First-principles data

Task: estimate the r2SCAN result for HfScAl3 in C2.
Answer: E_form -0.46 eV/atom

Task: estimate the r2SCAN result for ordered CuAl0.75Ga0.25O2 in C2/m, #12.
Answer: E_form -2.13 eV/atom